DFT results

Compound	Space group	Case	Method	Result
CdZn2STe2	I-4m2	uniaxial strain ∥ [001]: -3%	vdW-DF-C09	average volume per atom 26.4 Å³/atom
NaLiO2	P-6m2	-	DFT-r2SCAN	E_f -1.15 eV per atom